crystal; space group; case; theory; result
face-centered cubic Au; -; (111) surface, 7.0 Å film; DFT-LDA; "mean nearest-neighbour distance 2.866 Å; geometric slab thickness excluding atomic radii 4.724 Å; shortest interatomic distance 2.866 Å"
titanium tantalum silicide TiTaSi₄; Amm2, No. 38; (010) surface, 5.3 Å film; GGA-PBEsol; "mean nearest-neighbour distance 2.487 Å; geometric slab thickness excluding atomic radii 3.826 Å; shortest interatomic distance 2.389 Å"
Al2InGa3Sb6; P31m; (10-10) surface, 6.6 Å film; GGA-PBEsol; "mean nearest-neighbour distance 2.650 Å; geometric slab thickness excluding atomic radii 5.101 Å; shortest interatomic distance 2.612 Å"
Pd; Fd-3m, No. 227; (001) surface, 8.4 Å film; r2SCAN meta-GGA; "mean nearest-neighbour distance 2.629 Å; geometric slab thickness excluding atomic radii 7.264 Å; shortest interatomic distance 2.468 Å"
ordered RbCl₀.₅Br₀.₅; P4/mmm, No. 123; (110) surface, 11.6 Å film; GGA-PBE; "mean nearest-neighbour distance 3.450 Å; geometric slab thickness excluding atomic radii 8.925 Å; shortest interatomic distance 3.373 Å"
Pt₂Ga₃ intermetallic; P-3m1, No. 164; (0001) surface, 5.3 Å film; GGA-PBEsol; "mean nearest-neighbour distance 2.579 Å; geometric slab thickness excluding atomic radii 3.475 Å; shortest interatomic distance 2.563 Å"
PtNiSi2; Pmc21; (010) surface, 11.6 Å film; GGA-PBEsol; "mean nearest-neighbour distance 2.312 Å; geometric slab thickness excluding atomic radii 10.25 Å; shortest interatomic distance 2.261 Å"
In₂SbBi; P2₁/m, No. 11; (010) surface, 4.8 Å film; GGA-PBEsol; "mean nearest-neighbour distance 3.103 Å; geometric slab thickness excluding atomic radii 2.881 Å; shortest interatomic distance 3.006 Å"
SrSnP; -; (001) film, about 9 Å thick (on the ordered crystal's own axes), with Pb for the outermost Sn; GGA-PBEsol; "mean nearest-neighbour distance 2.686 Å; thickness excluding van der Waals radii 8.094 Å; dNN between a substituted site and the rest of the film 2.523 Å"
thorium rhodium silicide ThRh₂Si₂; I4/mmm, No. 139; (100) surface, 8.1 Å film; r2SCAN meta-GGA; "mean nearest-neighbour distance 2.489 Å; geometric slab thickness excluding atomic radii 6.516 Å; shortest interatomic distance 2.329 Å"
ordered In₀.₅Ga₀.₅As; Pmn2₁, No. 31; (100) surface, 8.3 Å film; GGA-PBEsol; "mean nearest-neighbour distance 2.488 Å; geometric slab thickness excluding atomic radii 6.936 Å; shortest interatomic distance 2.431 Å"
HfSSe; P3m1; sheet, 2 layers; PBE+D3(BJ); "mean nearest-neighbour distance 2.586 Å; thickness excluding van der Waals radii 9.008 Å; average layer spacing d_avg 5.963 Å"